First-principles data

CeNi5Si3 (Cmcm) | GGA-PBE | magnetization M: 0.08 μ_B/atom
hexagonal Ti3Fe3SiAs2 (#189) | r²SCAN | magnetization M: 0.21 μ_B/atom
tetragonal CsCuF3 (#140) | r²SCAN+rVV10 | formation energy per atom: -2.40 eV/atom
NaLaTi2O6 (R32) | r²SCAN | formation energy per atom: -3.31 eV/atom